Compound & Symmetry & Theory & Average Bader volume of K [Å^3] & Average Bader volume of Ho [Å^3] & Average Bader volume of P [Å^3] & Average Bader volume of O [Å^3] \\
\hline
KHoP₄O₁₂ & C2/c, No. 15 & DFT (r2SCAN) & 20.5 & 12.5 & 2.8 & 15.7 \\